Simulation summary

compound	system	theory	remark	change in ionisation energy from the bare film (from the bulk band edge, mean of both faces) [eV]
Pca2_1 HfO2 (111) slab in vacuum (5 cation layers)	P ∥ c, OH⁻(ads) on the P+ face and H⁺(ads) on the P− face, 1 of each per 45 Å² cell	one-shot HSE06 on r2SCAN+rVV10 orbitals and geometries	not checked against measurements; sensitive to the arrangement of H	-0.63
free-standing ZrO2 slab (parent phase: monoclinic P21/c, orientation: (-101), cation layers: 8)	double-sided H2O adsorption, 4 per side per 35 Å² cell	one-shot HSE06 on r2SCAN+rVV10 orbitals and geometries	not checked against measurements; some molecules are loosely bound and turn easily; sensitive to the arrangement of H	-0.42
free-standing Hf0.5Zr0.5O2 slab (parent phase: monoclinic P21/c, orientation: (011), cation layers: 8)	alternating Hf and Zr planes, 3 O replaced by NH per 38 Å² cell on each surface	one-shot HSE06 on r2SCAN+rVV10 orbitals and geometries	not checked against measurements; sensitive to the arrangement of H	-0.68